DFT results

copper (Fm-3m, No. 225), Ni_Cu–F_Cu defect pair, supercell size: 108 sites | RPBE on rescaled r²SCAN geometries (remark: the same calculation in r2SCAN missed its lab check on indium's pairs in Cu and Ag) | E<sub>b</sub> of the most stable configuration found (E<sub>b</sub> > 0 for attraction): -0.005 eV